Computed values

| Formula | System | Functional | Remark | Maximum recoil energy E$_{r}$,max of Si slab atoms [eV] | Maximum recoil energy E$_{r}$,max of F slab atoms [eV] |
|---|---|---|---|---|---|
| F-modified Si(100) (13.5 F nm⁻² added to the bare p(2×2) buckled-dimer reconstruction) | one impact of a neutral 25 eV Xe atom, incident along the surface normal, on a trajectory passing 0.72 Å from the F atom 1.0 Å above the top and 1.81 Å from the Si atom 0.2 Å below the top, substrate at 0 K | r2SCAN molecular dynamics | the total energy wasn't well conserved; one trajectory, not a mean | 2.45 | 6.93 |